Simulation summary

When a Li-for-Si substitution in 3C-SiC [F$\bar{4}$3m] is calculated with r²SCAN with HSE06 band edges (remark: further charges may be stable), the transition level above valence band (0/-1) is 1.42 eV, the transition level below conduction band (0/-1) is 0.81 eV, the transition level above valence band (-1/-2) is 1.89 eV and the transition level below conduction band (-1/-2) is 0.34 eV.
We ran r²SCAN+rVV10 with HSE06 band edges on a Nb-for-Mo substitution in 3R-MoS$_{2}$ [R3m] and found that its transition level above valence band (0/-1) is 0.08 eV and its transition level below conduction band (0/-1) is 1.34 eV.
We ran PBE0 on a Zr-for-Al substitution adjacent to a La-for-Al substitution in alpha-Al$_{2}$O$_{3}$ [R$\bar{3}$c] (remark: some electrons of La_Al–Zr_Al(-2) may be the host's own) and found that its transition level above valence band (-1/-2) is 8.37 eV.
We ran r²SCAN+rVV10 with HSE06 band edges on Sb on Sn's site in La3CuSnSe7 [P63] and found that its transition level above valence band (+1/0) is 1.06 eV, its transition level below conduction band (+1/0) is 1.12 eV, its transition level above valence band (0/-1) is 1.27 eV and its transition level below conduction band (0/-1) is 0.91 eV.
When an Y-for-Ge substitution in alpha-quartz GeO$_{2}$ is calculated with PBE0 (remark: Y_Ge can rearrange into a lower defect; the host may rearrange around Y_Ge(+1); the host may rearrange around Y_Ge(+2); a lower state of Y_Ge(+2) may be missing), the transition level above valence band (+2/+1) is 0.93 eV.
We ran hybrid DFT (HSE06) on a Sn-for-In substitution adjacent to a C-for-O substitution in bixbyite In$_{2}$O$_{3}$ [Ia$\bar{3}$] (remark: C_O–Sn_In(+7) has rearranged away from the named sites; C_O–Sn_In(+7) may not be converged; C_O–Sn_In(+5) may not be converged) and found that its transition level above valence band (+7/+5) is 0.55 eV and its transition level below conduction band (+7/+5) is 2.06 eV.
When a Te-on-Zn antisite in ZnBe$_{3}$Te$_{4}$ [P$\bar{4}$3m] is calculated with r²SCAN with HSE06 band edges, the transition level above valence band (+2/+1) is 0.38 eV, the transition level below conduction band (+2/+1) is 2.33 eV, the transition level above valence band (+1/0) is 0.78 eV, the transition level below conduction band (+1/0) is 1.93 eV, the transition level above valence band (0/-1) is 1.73 eV and the transition level below conduction band (0/-1) is 0.99 eV.
We ran hybrid DFT (HSE06) on a Ni-for-Li substitution in Li$_{2}$CaGeO$_{4}$ [I$\bar{4}$2m] and found that its transition level above valence band (+2/+1) is 0.32 eV, its transition level below conduction band (+2/+1) is 5.86 eV, its transition level above valence band (+1/0) is 3.62 eV and its transition level below conduction band (+1/0) is 2.55 eV.